Calculated properties

| Crystal | Symmetry | System | Theory | Result |
|---|---|---|---|---|
| Ge3Si4 | I-4m2 | neutral Si vacancy (site 2 of 4), 28-atom cell, Ge-rich | PBEsol | E$_{form}$ 2.87 eV |
| D019 Fe$_{3}$Ge | P6$_{3}$/mmc, hexagonal | Co$_\text{Ge}$ center, 1 in 6 | HISS | density of states within about 0.4 eV of the Fermi energy 0.281 states/eV per atom; degree of spin polarisation around E$_{F}$ -22.19 %; total magnetic moment per cell 53.05 μ_B; maximum spin magnetic moment on a single atom 3.003 μ_B |